Nb₃TiMo₄ (space group P4/mmm, tetragonal); PET-OMat-S (machine-learned potential); formation energy from the elements -0.08 eV/atom
Ta3CuZn2 (space group P4/mmm); MACE-MPA-0 (machine-learned potential); formation energy from the elements 0.05 eV/atom
CaMg₂Ag₂ (space group I4/mmm, tetragonal); PET-MAD-S 1.6 (machine-learned potential); formation energy from the elements -0.21 eV/atom
BeZn₅Se₆ (space group P3m1, trigonal); HSE06; formation energy from the elements -0.85 eV/atom
Pb₄Cd₂Se₅Te (space group P-3m1, trigonal); PBEsol; formation energy from the elements -0.48 eV/atom
Sr4PbS5 (space group I4/mmm); PET-MAD-S 1.6 (machine-learned potential); formation energy from the elements -2.15 eV/atom
Cs₂CuCl (space group Cmcm, orthorhombic); PBEsol; formation energy from the elements -0.80 eV/atom
HgZn₅S₄Te₂ (space group R3, rhombohedral); PET-MAD-S 1.6+D3(BJ) (machine-learned potential); formation energy from the elements -0.73 eV/atom
MgPtAgIn (space group F-43m, cubic); PBEsol; formation energy from the elements -0.45 eV/atom
BaSr₃SbBr₅ (space group Imm2, orthorhombic); PBEsol; formation energy from the elements -2.01 eV/atom
Zr₃TiO (space group Pm-3m, cubic); r2SCAN+D3(BJ); formation energy from the elements -1.19 eV/atom
KCdBiCl₆ (space group P312, trigonal); r2SCAN+SOC; formation energy from the elements -1.45 eV/atom
Mg2AlNO2 (space group Cmc21); r2SCAN; formation energy from the elements -2.40 eV/atom
TaNi₆In (space group P-6m2, hexagonal); PET-OMat-S (machine-learned potential); formation energy from the elements -0.20 eV/atom
LuSeF (space group P4/nmm, tetragonal); SevenNet-l3i5 (machine-learned potential); formation energy from the elements -2.81 eV/atom
LaBiAl₂O₆ (space group Imm2, orthorhombic); HSE06; formation energy from the elements -2.76 eV/atom